monoclinic (P21/c) HfO2 with Sr on 6.25% of the cation sites and Ta on 12.5% of the cation sites, stress-free, one quasi-random Hf26Ta4Sr2O64 cell by r²SCAN+rVV10 -> monoclinic angle 99.0 degrees, volume per cation site 34.54 Å³